Simulation summary

monoclinic Ag₃RuF₆ (space group P2₁/c, #14) by hybrid DFT (HSE06) => theoretical minimum direct band gap 2.02 eV
orthorhombic Ca₃Ga₃Al₂ (space group Cmcm, #63) by DFT (r2SCAN) => ρλ along the worst axis 62.6 ×10⁻¹⁶ Ω m²
monoclinic PmYCl₃ (space group C2/m, #12) by r2SCAN+rVV10 => ΔEf -2.24 eV atom⁻¹
monoclinic KScCrCl₆ (space group C2/c, #15) by r2SCAN+U+rVV10 => theoretical E_gap 1.55 eV
monoclinic SrBOF₃ (space group P2₁/c, #14) by DFT (r2SCAN) => mean Sr Bader volume 16.5 Å³, mean B Bader volume 1.1 Å³, mean O Bader volume 13.2 Å³, mean F Bader volume 12.9 Å³
tetragonal Fe₂AlSi (space group P4/mmm, #123) by DFT (r2SCAN) => bare plasma frequency ωpl 5.11 eV, square root of the mean-square Fermi velocity 4.07 ×10⁵ m/s, ρ0 × λ 8.95 ×10⁻¹⁶ Ω m², minimum plasma energy ħω_p 4.73 eV, largest principal plasma frequency 5.29 eV, resistivity × MFP along the best axis 8.50 ×10⁻¹⁶ Ω m²
hexagonal Hf₆CoSb₂ (space group P-62m, #189) by DFT (r2SCAN) => 5p orbital population per Sb atom (occupied states) 3.6, band center ε_5p − EF of occupied Sb states -3.94 eV
monoclinic Y₄BiSb₂As (space group P2/m, #10) by r2SCAN+rVV10 => As 4p partial density of states at the Fermi level per eV per As atom 0.060
tetragonal Ti₄FeSb₂ (space group I4/mcm, #140) by DFT (r2SCAN) => titanium electric field gradient (Vzz) 2.62 ×10²¹ V/m², Ti quadrupolar asymmetry parameter ηQ 0.24, Ti NQCC (absolute value) 15.6 MHz, highest Ti NQR frequency 3.33 MHz, iron electric field gradient (Vzz) 2.74 ×10²¹ V/m², Fe quadrupolar asymmetry parameter ηQ 0.00
cubic CuMn₄GaSe₈ (space group F-43m, #216) by DFT (r2SCAN) => average Bader charge of Cu 0.49 e, average Bader charge of Mn 1.20 e, average Bader charge of Ga 1.08 e, average Bader charge of Se -0.79 e
cubic quadruple perovskite SrMn₇O₁₂ by hybrid DFT (HSE06) => magnitude of the largest Mn magnetic moment within atomic spheres 3.44 μ_B
orthorhombic Mg₃Rh₂Ag (space group Cmmm, #65) by DFT (r2SCAN) => mean Mg Bader volume 5.4 Å³, mean Rh Bader volume 26.6 Å³, mean Ag Bader volume 23.9 Å³